Simulation summary

With N12-SX, we obtain for the (11-20) surface plane of KCdSbCl6 (space group P312) (13.7 Å film) an ionization energy of 7.1 eV.
With PBEsol, we obtain for the (110) surface plane of chalcopyrite CdSnSb2 (4.6 Å film) an ionization energy of 5.0 eV.
With rSCAN, we obtain for a freestanding sheet of Pb5SnSe6 (space group Amm2) (2 layers) (remark: doubtful) an ionization energy of 4.3 eV.
With PBEsol, we obtain for the (001) surface of AgPbAsS3 (space group P21/c) (3.6 Å film) an ionization energy of 5.1 eV.